Simulation summary

AbA CaC AbA BcB AbA BcB-stacked 6-layer WSe₂, stacking written from the bottom layer up, anion sites capitalized by optB86b-vdW (remark: not checked against measurements) => lattice constant (fixed at the lone layer's) 3.297 Å, electrostatic potential step (vacuum above minus below) -50.6 mV, out-of-plane 2D polarization (positive upward) -0.448 pC/m